In$_2$CuAu$_2$Pd (P3m1, No. 156) | vdW-DF2 (remark: doubtful: it includes the strain energy of another functional's geometry) | heat of formation 0.1 eV per atom
MoV$_2$Se$_6$ (P-1, No. 2) | PET-OMat-S (machine-learned potential) (remark: doubtful: it includes the strain energy of another functional's geometry) | heat of formation -0.6 eV per atom
SnCa$_2$O$_4$ (Pnma, No. 62) | DFT (r2SCAN) | heat of formation -2.6 eV per atom
Cd$_3$SnSe$_4$ (P2/c, No. 13) | PET-OMat-S (machine-learned potential) | heat of formation -0.5 eV per atom
Nb$_3$TaC$_4$ (Pm-3m, No. 221) | DFT (r2SCAN) | heat of formation -0.7 eV per atom
CuY$_3$O$_6$ (P-1, No. 2) | N12 | heat of formation -2.8 eV per atom
Ni$_3$HfSi$_4$ (Pm, No. 6) | hybrid DFT (HSE06) (remark: doubtful: it includes the strain energy of another functional's geometry) | heat of formation -0.4 eV per atom
MgHg2S3 (Cm), Cm order | DFT (PBEsol) | heat of formation -0.6 eV per atom